Simulation summary

orthorhombic ClI2Li3 (space group #44), under biaxial strain of +1.5% in the (001) plane by DFT-r2SCAN => ΔE vs. the undeformed cell 0.603 meV per atom, mean biaxial stress (tension positive) 0.220 GPa
tetragonal In2MgN4Zr (space group #121) by mBEEF => volume per atom 15 Å³/atom
cubic KORb (space group #216) by DFT-PBEsol => conduction-band effective mass 0.36 m₀
orthorhombic Cu2S2Se2SiZn (space group #42), external pressure of 2 GPa by DFT-PBEsol => lowest q = 0 optical phonon frequency ν_opt (minus sign if imaginary) 65.85 1/cm